Calculated properties

luzonite (Cu3AsS4), +1.2% biaxial strain in the (100) plane
functional: PBEsol
N(E) within ~0.2 eV of EF: 0.177 states/eV per atom
strain energy: 1.410 meV atom⁻¹
average in-plane stress (σxx + σyy)/2 (tensile > 0): 1.110 GPa

BiSe2 (space group C2/m), -1.2% uniaxial strain along [010]
functional: GFN1-xTB (tight binding)
strain energy: 0.594 meV atom⁻¹
uniaxial stress (tension positive): -0.697 GPa

As1 Co2 Mg1 P1 (space group Cm, #8)
functional: HSE06
N(E) within ~0.4 eV of EF: 0.339 states/eV per atom

Al2 Cu1 Ni1 (space group Cmme, #67)
functional: HSE06
theoretical Eg: 0.00 eV